First-principles data

Compound	Case	Method	Remark	log10 of the equilibrium fractional coverage of the molecular (non-dissociated) precursor state at 250 °C, ignoring its reactions
bare copper(100)	bis(ethylcyclopentadienyl)ruthenium adsorbed on a full inhibitor layer of aniline (bound by aniline → C6H6N* + ½ H2; 3.9 per nm²), less one molecule per cell,, 1.01 nm² slab cell, gas phase at 10 Pa	transition-state theory on r2SCAN+rVV10	not checked against measurements; crowded by its periodic images; with estimated vibrations	-6.0